Computed values

When a trigonal CdGeTeO₆(112̄0) slab (P312) (5.1-Å-thick slab) is calculated with r2SCAN meta-GGA, the electron affinity is 5.9 eV. We ran r2SCAN+rVV10 on monoclinic NiAgCu₆ (Pm) and found that its density of states within about 0.4 eV of the Fermi level is 0.421 states/eV per atom. When Al substituting for Sn in Pd8AuSn2 (P-1) (1 in 6) is calculated with HSE06 hybrid DFT (remark: doubtful: it includes the strain energy of another functional's geometry), the substitution energy is -0.7 eV. When Ba3W2O9 (R-3m) is calculated with DD-r2SCANH, the calculated widest gap near the Fermi level is 5.035 eV and the calculated gap between filled and empty levels is 5.035 eV.